compound  symmetry  system  method  DOS within ~0.2 eV of E_F [states/eV per atom]
monoclinic GeSi3C6  Cm  biaxially strained by +2% in the (001) plane, cell otherwise fixed  PBEsol+D3  0.162
tetragonal CuSn2ZnO4 (copper tin zinc oxide)  P4mm  -  r2SCAN+rVV10  0.210